Calculations on GaEt3 adsorbed on bare C54-TiSi2(001) (0.64 intact molecules per nm²) with r2SCAN+rVV10 (remark: the thin slab distorts; the surface is metastable, as it has a lower form; at best metastable, as a reacted form is lower in r2SCAN+rVV10) yield a net QTAIM charge of the adsorbate of -0.46 e and a work function shift upon adsorption of -0.22 eV.

Calculations on Al(Me-amd)Cl adsorbed on Al-terminated RuAl(100) (Me-amd: N,N'-dimethylacetamidinate) with rev-vdW-DF2 yield a net atoms-in-molecules (AIM) charge of the adsorbate of -1.94 e, a ΔΦ upon adsorption (1 adsorbate per 1.07 nm²) of 0.79 eV and a highest-frequency harmonic mode of the adsorbate of 2998 1/cm.

With rev-vdW-DF2, we obtain for Al(CH3)Cp adsorbed on Al/Ni-terminated NiAl(110) a net atoms-in-molecules (AIM) charge of the adsorbate of 0.44 e, a ΔΦ upon adsorption (1 adsorbate per 0.94 nm²) of -0.45 eV and a highest-frequency harmonic mode of the adsorbate of 3128 1/cm.

Calculations on N2H4 adsorbed on Mo(110) precovered with 1.1 PhEt per nm² (1.75 nm² cell, PhEt: ethylbenzene) with rev-vdW-DF2 yield a net atoms-in-molecules (AIM) charge of the adsorbate of 0.00 e, an adsorbate-induced work function change of -0.48 eV and a highest-frequency harmonic mode of the adsorbate of 3326 1/cm.

With rev-vdW-DF2, we obtain for Mo(NH3)Br2 bound to the (001) face of β-Mo2N terminated by both molybdenum and nitrogen (remark: some starts fell apart, so it may be short-lived) a net atoms-in-molecules (AIM) charge of the adsorbate of -0.36 e, a ΔΦ upon adsorption (1 adsorbate per 1.08 nm²) of -0.74 eV and a highest-frequency harmonic mode of the adsorbate of 3449 1/cm.

Calculations on TiF4 on fluorinated α-Al2O3(0001), bridging F density 15.3 × 10¹⁴ cm⁻² (0.73 intact molecules per nm²) with r2SCAN+rVV10 yield a net QTAIM charge of the adsorbate of 0.00 e and an adsorbate-induced shift of the vacuum level of 0.08 eV.

Calculations on 3-hexyne adsorbed on amorphous HfO2 with 6.7 OH per nm² (0.84 intact molecules per nm²) with r2SCAN+rVV10 (remark: one small patch, and a learned potential made the glass) yield a net QTAIM charge of the adsorbate of 0.00 e and an adsorbate-induced shift of the vacuum level of -0.16 eV.

With rev-vdW-DF2, we obtain for HN(CH3)2 on Si-terminated tetragonal MoSi2(112) with 14.5 preadsorbed Si atoms/nm² (lateral cell area: 1.24 nm²) (remark: the surface itself rearranges; the layer rearranges into a higher form than its reference, and a lower one may exist; the layer is metastable) a net atoms-in-molecules (AIM) charge of the adsorbate of -0.01 e, an adsorbate-induced work function change of -0.79 eV and a highest-frequency harmonic mode of the adsorbate of 3244 1/cm.

Calculations on Rh(111) with adsorbed cyclo-CCCH2CHCHCHCH2CH with rev-vdW-DF2 yield a net atoms-in-molecules (AIM) charge of the adsorbate of -0.42 e, a ΔΦ upon adsorption (1 adsorbate per 1.01 nm²) of -1.03 eV and a highest-frequency harmonic mode of the adsorbate of 3024 1/cm.

Calculations on SiH3(NMe2) adsorbed on Si(100)-(2×1), with one F on each dimer atom (coverage 0.85 per nm², intact) with r2SCAN+rVV10 (remark: at best metastable, as a reacted form is lower in r2SCAN+rVV10) yield a net QTAIM charge of the adsorbate of 0.10 e and an adsorbate-induced shift of the vacuum level of -0.54 eV.

With r2SCAN+rVV10, we obtain for EtSH adsorbed on α-cristobalite SiO2(101) with 4.9 single silanols per nm² (0.61 intact molecules per nm²) a net QTAIM charge of the adsorbate of 0.06 e and an adsorbate-induced shift of the vacuum level of -0.02 eV.

Calculations on atomic Al adsorbed on Al/Sc-terminated Al3Sc(111) precovered with 16.4 Al per nm² (1.16 nm² cell) with rev-vdW-DF2 (remark: the surface itself rearranges; the layer rearranges into a lower form than its reference; an adsorbed state may be short-lived) yield a net atoms-in-molecules (AIM) charge of the adsorbate of 0.18 e, an adsorbate-induced work function change of 0.06 eV and a highest-frequency harmonic mode of the adsorbate of 186 1/cm.

Calculations on InCl3 adsorbed on the hydroxylated (10-10) surface of wurtzite ZnO carrying 3.0 terminal OH, 3.0 bridging OH and 3.0 H2O per nm² (0.75 intact molecules per nm²) with r2SCAN+rVV10 (remark: a bond of the surface opens) yield a net QTAIM charge of the adsorbate of -0.15 e and an adsorbate-induced shift of the vacuum level of 1.22 eV.

With rev-vdW-DF2, we obtain for AlI2 adspecies on the Al termination of Al3Ta(110) a net atoms-in-molecules (AIM) charge of the adsorbate of -0.43 e, a ΔΦ upon adsorption (1 adsorbate per 1.4 nm²) of 0.15 eV and a highest-frequency harmonic mode of the adsorbate of 335 1/cm.

Calculations on CH2CCCHCHC/Ir(211) with rev-vdW-DF2 yield a net atoms-in-molecules (AIM) charge of the adsorbate of -0.78 e, a ΔΦ upon adsorption (1 adsorbate per 1.09 nm²) of -0.57 eV and a highest-frequency harmonic mode of the adsorbate of 3082 1/cm.

With rev-vdW-DF2, we obtain for Al(N(CH3)2)(acac) adsorbed on Al/Ir-terminated IrAl(110) (acac: acetylacetonate) a net atoms-in-molecules (AIM) charge of the adsorbate of 0.55 e, a ΔΦ upon adsorption (1 adsorbate per 1.79 nm²) of -0.98 eV and a highest-frequency harmonic mode of the adsorbate of 3117 1/cm.